r2SCAN+rVV10 run on I4/mmm Tb2O2Te(103) on R3m GeTe(11-20) finished: ideal work of separation (W_sep) = 0.701 J m⁻², d_min (film–substrate) = 1.93 Å, interface dipole = -0.792 eV
r2SCAN+rVV10 with HSE06 band edges run on SrS2 (100) with a Lu2SiO5 (11-1) overlayer finished: barrier height for holes going from Lu2SiO5 to SrS2 = -3.12 eV, barrier height for electrons going from SrS2 to Lu2SiO5 = 1.02 eV
DFT (r2SCAN) run on IrMo on amorphous HfO2 (remark: a learned potential made the glass; this method failed a lab check: effective work function on HfO₂) finished: effective work function = 4.23 eV
DFT (r2SCAN) run on LiGeTe2 (P-1) finished: density ρ = 4.74 g/cm^3, E_hull (compound itself excluded from the hull) = -14 meV atom⁻¹, cohesive energy Ec = 3.00 eV atom⁻¹ [expt.: LiGeTe2 (triclinic): density = 4.9 g/cm³ (X-ray density)]
r2SCAN+rVV10 run on Fm-3m Au(111) on R3m InGaZnO4(11-20) finished: d_min (film–substrate) = 2.46 Å, interface dipole = 0.101 eV
r2SCAN+rVV10 with HSE06 band edges run on Pm-3m CoAl(110) on P63/mmc GaS(0001) (remark: this method failed a lab check: a barrier's change between two metals on one substrate) finished: Schottky barrier Φn = 0.724 eV, Schottky barrier Φp = 1.55 eV
r2SCAN+rVV10 run on HfGe2 (010) on top of NiSi (011), coincidence cell 4 finished: ideal work of separation (W_sep) = 2.71 J m⁻², d_min (film–substrate) = 2.42 Å, ΔΦ (HfGe2 relative to NiSi) = -0.389 eV
r2SCAN+rVV10 run on SnS2 monolayer supported on NbS2 finished: ideal work of separation (unrelaxed) = 0.243 J m⁻², out-of-plane spacing between the 2D layer and the electrode = 3.31 Å, contact work function = 6.29 eV, change in vacuum level upon adsorption of the 2D material = -0.139 eV
r2SCAN+rVV10 run on BaNb4O6 (001) on top of PdSi (011) finished: ideal work of separation (W_sep) = 1.32 J m⁻², d_min (film–substrate) = 1.75 Å, ΔΦ (BaNb4O6 relative to PdSi) = -1.88 eV
r2SCAN+rVV10 with HSE06 band edges run on PtF4 (010) with a KCl (100) overlayer finished: barrier height for holes going from KCl to PtF4 = 1.61 eV, barrier height for electrons going from PtF4 to KCl = 4.90 eV
HSE06 + SOC run on GaSb/In0.875Ga0.125As0.5Sb0.5 heterostructure, (001) orientation, at the in-plane lattice constant of GaSb finished: barrier height for electrons going from GaSb to In0.875Ga0.125As0.5Sb0.5 = -0.589 eV, barrier height for holes going from GaSb to In0.875Ga0.125As0.5Sb0.5 = 0.122 eV, calculated energy gap of GaSb = 0.589 eV, calculated energy gap of In0.875Ga0.125As0.5Sb0.5 = 0.122 eV
r2SCAN+rVV10 run on Cu (110) on top of SrBiO3 (10-1) (remark: this method failed a lab check: work of separation) finished: ideal work of separation (W_sep) = 2.04 J m⁻²
r2SCAN+rVV10 with HSE06 band edges run on Y2MoO6 (110) with a Mg2V2O7 (010) overlayer finished: barrier height for holes going from Mg2V2O7 to Y2MoO6 = -1.04 eV, barrier height for electrons going from Y2MoO6 to Mg2V2O7 = -0.148 eV
r2SCAN+rVV10 with HSE06 band edges run on ferroelectric orthorhombic HfO2 (110) with a Lu2O3 (110) overlayer finished: barrier height for holes going from Lu2O3 to HfO2 = -0.0295 eV, barrier height for electrons going from HfO2 to Lu2O3 = -0.354 eV
DFT (r2SCAN) run on Ga2AsSb (001)–K interface finished: γ_int = -0.733 J m⁻²
r2SCAN+rVV10 run on ScAs (100) on top of NiB (010) finished: ideal work of separation (W_sep) = 1.59 J m⁻², d_min (film–substrate) = 2.36 Å, ΔΦ (ScAs relative to NiB) = -0.835 eV
r2SCAN+rVV10 run on interface between CuZn (110) and anatase-structured TiO2 (001) finished: vertical distance across the interface = 1.31 Å
r2SCAN+rVV10 run on Cu2ZnSiS4 (010) on top of Bi2Se3O10 (110) finished: ideal work of separation (W_sep) = 0.231 J m⁻², d_min (film–substrate) = 2.10 Å, interface dipole = 0.822 eV
r2SCAN+rVV10 run on Ti3B4 (001) on top of WS2 (0001) finished: d_min (film–substrate) = 2.43 Å, interface dipole = -0.801 eV
r2SCAN with HSE06 band edges run on Si (111)–IrGe interface finished: Schottky barrier Φn = 0.690 eV, Schottky barrier Φp = 0.429 eV
r2SCAN+rVV10 run on MgAs4 (101) on top of CuInSe2 (103) finished: ideal work of separation (W_sep) = 0.729 J m⁻², d_min (film–substrate) = 2.40 Å, interface dipole = -0.620 eV
r2SCAN+rVV10 run on interface between Cu3Au (111) and tetragonal zirconia-structured HfO2 (101) finished: vertical distance across the interface = 2.13 Å
r2SCAN+rVV10 with HSE06 band edges run on SrTiO3 (110) with a RbCl (110) overlayer finished: barrier height for holes going from RbCl to SrTiO3 = -0.781 eV, barrier height for electrons going from SrTiO3 to RbCl = 2.18 eV
r2SCAN+rVV10 run on Pa-3 SrN2O6(110) on Pnma NaMgF3(001), fit 3 finished: ideal work of separation (W_sep) = 0.668 J m⁻², d_min (film–substrate) = 2.05 Å, interface dipole = 0.214 eV